A neutral antimony vacancy (site 2 of 2) in In2AsSb [P1, #1] (pure-element reservoirs, 32-atom supercell) was studied in r2SCAN+D3(BJ) (remark: doubtful: it includes the strain energy of another functional's geometry), where its E_f equals 2.73 eV.